At the r2SCAN+rVV10 level, a shorted capacitor of polar (Pca21) Hf0.5Zr0.5O2 (111) between Ru(0001) electrodes (6 cation planes thick, ordered alloy, at +2% biaxial strain, hcp Ru strained to fit the film, abrupt single-domain model, polarization counted from cubic fluorite, planes counted from the interface that the polarization points away from) (remark: not checked against measurements) shows a local density of states at the Fermi energy in cation plane 1 of 0.10 per eV per cation, a local density of states at the Fermi energy in cation plane 2 of 0.0065 per eV per cation, a local density of states at the Fermi energy in cation plane 3 of 0.00031 per eV per cation, a local density of states at the Fermi energy in cation plane 4 of 0.00042 per eV per cation, a local density of states at the Fermi energy in cation plane 5 of 0.0074 per eV per cation and a local density of states at the Fermi energy in cation plane 6 of 0.13 per eV per cation.